First-principles data

Q: What does hybrid DFT (HSE06) give for B-doped polar orthorhombic HfO2 (Pca2₁) with B on 6.25% of cation sites and charge-compensating vacancies on 1.56% of O sites (0 GPa, Hf30B2O63 quasirandom supercell, single configuration, single domain, 1-axis on the long axis, 3-axis on the polarization vector as defined from cubic fluorite) (remark: not checked against measurements)?
A: The 33 component of the piezoelectric strain tensor d is -1.6 pm/V, the 31 component of the piezoelectric strain tensor d is -4.3 pm/V, the 32 component of the piezoelectric strain tensor d is -1.9 pm/V, the 15 component of the piezoelectric strain tensor d is -2.9 pm/V, the 24 component of the piezoelectric strain tensor d is 4.4 pm/V and the effective piezoelectric coefficient d33,f of a clamped film along c is -3.18 pm/V.

Task: estimate the DFT (r2SCAN) result for interstitial H in a stack of amorphous SiO2 between Ru(0001) electrodes with 1.1 more O per nm² (separation of 1.1 Å from the electrode's top atomic plane facing interface 1, areal concentration 10.5×10¹³ cm⁻²) (remark: one site in one model; not checked against measurements).
Answer: formation energy at the Fermi energy of the electrode, using the H2 molecule as the chemical potential reference -0.68 eV